BaPbGaTaO6 in F-43m by DFT-r2SCAN -> energy of formation -2.6 eV per atom
iron chromium nitride FeCr7N16 in P-6m2 by DFT-r2SCAN -> energy of formation -0.2 eV per atom